HfTiO4 [Pc]
functional: GGA-PBEsol
mean Ti-site bond distance (CN = 7): 2.118 Å

alpha-PbO2-type TiO2
functional: GGA-PBE
remark: doubtful: the result may have an error that comes from the set-up or the analysis
mean Ti-site bond distance (CN = 7): 2.157 Å

TiFe3B4 [Pm]
functional: GGA-PBE
mean Ti-site bond distance (CN = 7): 2.284 Å